Simulation summary

formula & space group & case & functional & E$_{surf}$ [J m⁻²] \\
\hline
B2 RuZr(100) slab & Pm-3m & - & r²SCAN & 2.42 \\
Sn$_2$CdBeAs$_4$(121) slab & I-4 & - & r2SCAN+rVV10 & 0.78 \\
PdCa$_3$N(010) slab & Pnma & - & r²SCAN & 0.74 \\
Ca2CoRu3B4 & C2 & (10-1) surface, no spin & r²SCAN & 1.85 \\